Simulation summary

With r²SCAN, we obtain for O vacancy (V_O) in an MIM stack of monoclinic HfO2(010) with TiN(001) electrodes, 7.5 more O atoms/nm² (interface #2, 4.4 Å from the electrode's outermost atomic layer, in the monoclinic phase of HfO2, CN = 3 (Hf), 9.4×10¹³/cm²) (remark: one site in one model; only its sign was checked against measurements) a shift of the electron barrier (positive if the effective work function rises) of -0.53 eV.